Simulation summary

Formula; Symmetry; Functional; Average volume per atom [Å3/atom]
Ge3As2P; C2/m; r²SCAN+rVV10; 22.9